## orthorhombic B4CN4 in Fmm2, orthorhombic
DFT-PBE results
net moment: 0.0 μB per atom